DFT results

r2SCAN+rVV10 gives monoclinic SiSb4 (space group P2/c) a formation energy of 0.04 eV/atom.